At the r²SCAN+rVV10 level, Sc₃VO₆ in Ia3̄, No. 206 shows an E_f of -3.59 eV per atom. According to r²SCAN, Rb₂Pt(BrO₃)₆ in R3̄, No. 148 has an E_f of -0.17 eV per atom. At the r²SCAN level, PdV₂O₆ in C2/c, No. 15 shows an E_f of -2.04 eV per atom. According to r²SCAN+rVV10, HgAs2 in P-3m1 (no spin) has an E_f of 0.04 eV per atom.